Calculated properties

MgVN2 [R-3m], (10-10) surface, 5.8 Å film; r2SCAN meta-GGA; vacuum work function: 4.1 eV